Computed values

Within PBEsol+DMFT, Br2I4NbRb2 (C2/m) (+1.5% uniaxial strain along [100], other dimensions held) is found to have a max. long-lived d moment (PM state) of 0.983 Bohr magnetons and a maximum instantaneous local moment of a d shell of 1.721 Bohr magnetons. NbNi7 (Fm-3m) was studied in PBEsol+DMFT, where its max. long-lived d moment (PM state) equals 0.352 Bohr magnetons, its maximum instantaneous local moment of a d shell equals 1.744 Bohr magnetons and its quasiparticle mass enhancement equals 1.779. Within PBEsol+DMFT, AlN3Nb4 (P6_3/mmc) is found to have a max. long-lived d moment (PM state) of 0.070 Bohr magnetons, a maximum instantaneous local moment of a d shell of 1.694 Bohr magnetons and a quasiparticle mass enhancement of 1.105. Within PBEsol+DMFT, VSe3 (Cmcm) (at 1 GPa) is found to have a max. long-lived d moment (PM state) of 0.135 Bohr magnetons, a maximum instantaneous local moment of a d shell of 1.808 Bohr magnetons and a quasiparticle mass enhancement of 1.110.